DFT results

HSE06 hybrid DFT predicts that the Pt_Si-C_i associate in elemental silicon (charge +1, spin 1/2, about Cs symmetry, nucleus: Si with 1 C at 1.81 Å and 3 Si at 2.34 to 2.39 Å, 1.81 Å from the atom with the most spin) has a Voronoi atomic spin population ρ of 0.011 electrons, a s-orbital spin population in the atom's PAW sphere of -0.004 electrons, a PAW-sphere p spin population of the atom of -0.010 electrons and a Nd↑ − Nd↓ in the atom's PAW sphere of 0.011 electrons.